Calculated properties

monoclinic Ta2MoWCN (Pm), superlattice with a 1 + 1 repeat / DFT-r2SCAN / N(E) within ~0.4 eV of E<sub>F</sub> 0.451 states/eV per atom
Hf<sub>2</sub>Ti<sub>2</sub>CN (P2), 2 + 2 superlattice / DFT-r2SCAN / N(E) within ~0.4 eV of E<sub>F</sub> 0.477 states/eV per atom
CoNi<sub>3</sub>Al<sub>4</sub>Si<sub>4</sub> (Cm), 2 + 2 superlattice / DFT-r2SCAN / N(E) within ~0.4 eV of E<sub>F</sub> 0.363 states/eV per atom
MnCoRu2O6 (R3), 1 + 1 superlattice / DFT-PBE (remark: not the ground state; doubtful) / N(E) within ~0.4 eV of E<sub>F</sub> 0.712 states/eV per atom / degree of spin polarisation around E<sub>F</sub> 11.61 % / largest on-site spin moment 2.556 μ_B
diamond-cubic germanium / DFT-PBEsol / N(E) within ~0.4 eV of E<sub>F</sub> 0.042 states/eV per atom
Ti2NiCu (P4/nmm) / BLYP / N(E) within ~0.4 eV of E<sub>F</sub> 0.821 states/eV per atom
ZrSnSi<sub>4</sub>C<sub>2</sub>Ge<sub>4</sub> (Pmm2), 2 + 2 superlattice / TPSS (remark: doubtful) / N(E) within ~0.4 eV of E<sub>F</sub> 0.339 states/eV per atom
Au<sub>3</sub>CuSn<sub>4</sub> (P2/m) / PBE+D3(BJ) / N(E) within ~0.4 eV of E<sub>F</sub> 0.349 states/eV per atom
YAl<sub>2</sub>SiGe (P3m1), 1 + 1 superlattice / DFT-PBE / N(E) within ~0.4 eV of E<sub>F</sub> 0.303 states/eV per atom
ordered Hf<sub>0.5</sub>Zr<sub>0.5</sub>STe<sub>0.5</sub>Se<sub>0.5</sub> (P3m1), 2 + 2 superlattice / PBE+D3(BJ) / N(E) within ~0.4 eV of E<sub>F</sub> 0.178 states/eV per atom
TaWSe2S2 (P-6m2), 2 + 2 superlattice / DFT (LDA) (remark: doubtful) / N(E) within ~0.4 eV of E<sub>F</sub> 0.384 states/eV per atom
MoNiCuAl (Pmmm) / DFT-r2SCAN (remark: doubtful: the average over energy may be far from the value at the Fermi level itself, and can even change the other way) / N(E) within ~0.4 eV of E<sub>F</sub> 0.897 states/eV per atom
HfMoCN (P3m1), 3 + 3 superlattice / DFT (LDA) / N(E) within ~0.4 eV of E<sub>F</sub> 0.591 states/eV per atom
Ga4PAsBiSb (Cm), 1 + 1 superlattice / rSCAN / N(E) within ~0.4 eV of E<sub>F</sub> 0.059 states/eV per atom
PdCuSnBi (P3m1) / optB88-vdW / N(E) within ~0.4 eV of E<sub>F</sub> 0.437 states/eV per atom
ordered WGe<sub>0.25</sub>Si<sub>1.75</sub> (Imm2) / MS2 / N(E) within ~0.4 eV of E<sub>F</sub> 0.135 states/eV per atom
BaAl<sub>2</sub>PbSi (P3m1) / DFT-r2SCAN / N(E) within ~0.4 eV of E<sub>F</sub> 0.268 states/eV per atom
ordered Hf<sub>0.25</sub>Ti<sub>0.25</sub>Zr<sub>0.5</sub>N (P2/m), 2 + 2 superlattice / DFT-PBEsol / N(E) within ~0.4 eV of E<sub>F</sub> 0.358 states/eV per atom
PtPdTe<sub>2</sub>Se<sub>2</sub> (Pm) / optB88-vdW / N(E) within ~0.4 eV of E<sub>F</sub> 0.418 states/eV per atom
Pd<sub>2</sub>CoNiGe<sub>2</sub>Si<sub>2</sub> (Pm), 2 + 2 superlattice / DFT-r2SCAN (remark: doubtful: the average over energy may be far from the value at the Fermi level itself, and can even change the other way) / N(E) within ~0.4 eV of E<sub>F</sub> 0.287 states/eV per atom
MoSiC<sub>2</sub> (P6<sub>3</sub>mc) / WC / N(E) within ~0.4 eV of E<sub>F</sub> 0.432 states/eV per atom
Sn<sub>2</sub>Si<sub>2</sub>CGe<sub>3</sub> (Pmm2) / DFT (LDA) / N(E) within ~0.4 eV of E<sub>F</sub> 0.137 states/eV per atom
antiperovskite CdCNi<sub>3</sub> / optB88-vdW (remark: doubtful) / N(E) within ~0.4 eV of E<sub>F</sub> 0.656 states/eV per atom
IrPt (P-3m1), 2 + 2 superlattice / DFT-PBE / N(E) within ~0.4 eV of E<sub>F</sub> 1.428 states/eV per atom
HfTiNb2C2N2 (P3m1), 1 + 1 superlattice / DFT-PBE / N(E) within ~0.4 eV of E<sub>F</sub> 0.264 states/eV per atom
ordered Ta<sub>0.25</sub>Nb<sub>0.75</sub>As<sub>0.5</sub>P<sub>0.5</sub> (Pmm2) / rSCAN / N(E) within ~0.4 eV of E<sub>F</sub> 0.206 states/eV per atom
ordered Zr<sub>0.5</sub>Ti<sub>0.5</sub>ClF (P-6m2), 1 + 1 superlattice / DFT-PBE / N(E) within ~0.4 eV of E<sub>F</sub> 0.722 states/eV per atom / degree of spin polarisation around E<sub>F</sub> 38.78 % / largest on-site spin moment 0.875 μ_B
Cd<sub>2</sub>MnNiS<sub>4</sub> (P3m1), 1 + 1 superlattice / AM05 / N(E) within ~0.4 eV of E<sub>F</sub> 0.440 states/eV per atom / degree of spin polarisation around E<sub>F</sub> -22.77 % / largest on-site spin moment 4.241 μ_B
TaNb<sub>5</sub>C<sub>3</sub>N<sub>3</sub> (P-62m), 2 + 2 superlattice / DFT-r2SCAN / N(E) within ~0.4 eV of E<sub>F</sub> 0.369 states/eV per atom
rock-salt aluminum phosphide (Fm-3m) / DFT-PBE / N(E) within ~0.4 eV of E<sub>F</sub> 0.312 states/eV per atom
Mn<sub>2</sub>Pt<sub>3</sub>Ni<sub>3</sub> (Pmmm) / DFT-PBEsol / N(E) within ~0.4 eV of E<sub>F</sub> 0.934 states/eV per atom / degree of spin polarisation around E<sub>F</sub> 19.83 % / largest on-site spin moment 3.348 μ_B
WGeSi (Cmmm) / PBEsol+SOC / N(E) within ~0.4 eV of E<sub>F</sub> 0.200 states/eV per atom